First-principles data

Within DFT-PBEsol, orthorhombic BaScAgTe2Se (No. 63) is found to have a bulk modulus of 47 GPa.

trigonal V3Mo3Al2C4 (No. 164) was studied in DFT-r2SCAN, where its density equals 6.437 g/cm³, its mean distance to the nearest neighbour equals 2.177 Å, its lattice constant a equals 2.975 Å, its lattice constant c equals 18.27 Å and its mean distance from the V site to its first shell of neighbours equals 2.057 Å.

ZrTi2SSe5 (P3m1) was studied in r2SCAN+rVV10, where its density of states within about 0.2 eV of the Fermi level equals 0.154 states/eV per atom.

Within DFT-PBEsol, cubic Al3GaSb4 (No. 215) is found to have a mean lattice thermal conductivity at 300 K of 33.48 W/(m K) and a mean lattice thermal conductivity at 300 K with a single isotope of each element of 34.12 W/(m K).

Within DFT-HSE06, rhombohedral Co3PtAl4 (No. 146) is found to have a magnetic moment of 0.62 μB per atom.

BaSr3Br4I4 (I4mm) was studied in DFT-PBEsol, where its elastic Debye temperature equals 142.0 K.

Within HSE06+BSE, β-krypton(II) fluoride (1.5 GPa) is found to have a binding energy of the lowest direct exciton of 4.001 eV and an energy of the lowest bright exciton of 4.283 eV.

trigonal In3Sb2 (No. 164) was studied in DFT-HSE06, where its volume equals 30.9 Å³ per atom.

hexagonal BaAu3Ga2 (No. 191) (constrained to the BaPd3Ga2 lattice) was studied in DFT-HSE06, where its density of states within about 0.2 eV of the Fermi level equals 0.351 states/eV per atom.

Within PET-OMAD-S (machine-learned potential), tetragonal Pd2Au2Zn (No. 139) is found to have a lowest optical phonon at the zone centre (negative if imaginary) of 74.05 cm⁻¹.

Ba3SiO5 (P-43m) was studied in rigid-ion Morse (force field), where its bulk modulus equals 60 GPa.

orthorhombic Ga4PAsSb2 (No. 25) (uniaxially strained by -0.75% along [010]) was studied in DFT-PBEsol, where its lowest optical phonon at the zone centre (negative if imaginary) equals 53.08 cm⁻¹.

Within DFT-PBEsol, Pb4CdSTe4 (R3m) is found to have a theoretical smallest direct gap of 0.567 eV.

Within DFT-HSE06, rhombohedral AuAgBr6 (No. 148) (remark: without LO-TO splitting) is found to have a highest zone-center phonon of 221 cm⁻¹.

monoclinic ZnGa2S2Te2 (No. 5) was studied in rVV10 (remark: doubtful: it includes the strain energy of another functional's geometry), where its formation energy equals -0.55 eV per atom.

Within DFT-r2SCAN, trigonal Ru2AlSi2 (No. 164) (constrained to the Co2AlSi2 lattice) is found to have a density of states within about 0.2 eV of the Fermi level of 0.438 states/eV per atom.